DFT results

formula; symmetry; case; theory; remark; result
NbCu₂Au₁₅In₂ (110); No. 12; -; r²SCAN; -; work function φ 4.55 eV
Mg₃Al₂Ge₃P₈; No. 81; -; r²SCAN; -; "D_calc 2.84 g/cm^3; formation energy ΔE_cp relative to the most competing phases 19 meV per atom; energy of cohesion 3.66 eV atom⁻¹"
Co₉Ni₂Si₂₆; No. 164; -; r²SCAN; -; "formation energy ΔE_cp relative to the most competing phases 28 meV per atom; energy of cohesion 5.02 eV atom⁻¹; density of states at the Fermi level 0.25 per eV per atom"
SrBiZnVO₆; No. 62; -; r²SCAN; -; "D_calc 5.64 g/cm^3; formation energy ΔE_cp relative to the most competing phases 38 meV per atom; energy of cohesion 5.04 eV atom⁻¹"
SrPb₂S₃ (111̄); No. 12; -; r2SCAN+rVV10; -; surface energy σ 0.53 J m-2
PdCdSb (331); No. 216; -; r²SCAN; -; surface energy σ 0.79 J m-2
AgAl₂; No. 225; -; r²SCAN; -; formation enthalpy 0.00 eV atom⁻¹
Ag₂MnSiO₄; No. 31; -; r2SCAN+rVV10; -; "maximum local magnetic moment 3.98 μ_B; J_s 0.00 T; energy of the lowest non-ferromagnetic order relative to the ferromagnetic state -1 meV per magnetic atom"
Cs₂MnAs₂O₆; No. 4; -; r2SCAN+U; -; average volume per atom 21.0 Å3/atom
Nb4Ir3B6; P-6m2; (0001) surface; r²SCAN; -; surface energy σ 2.05 J m-2
HoPdSb; No. 186; -; r²SCAN; -; average volume per atom 22.2 Å3/atom
InAlN₂; No. 26; -; r2SCAN+rVV10; -; net magnetization 0.00 μ_B/atom
KSr₉Cu₉P₉; No. 160; -; r2SCAN+rVV10; the magnetic order is undecided; net magnetization 0.01 μ_B/atom
WGa2; I4/mmm; -; r²SCAN; -; average volume per atom 15.2 Å3/atom
Sr₂BeSb₂; No. 132; -; r2SCAN+rVV10; -; "shear modulus 27 GPa; E 67 GPa"
GeOsS; No. 19; -; r2SCAN+rVV10; -; "shear modulus 122 GPa; E 297 GPa"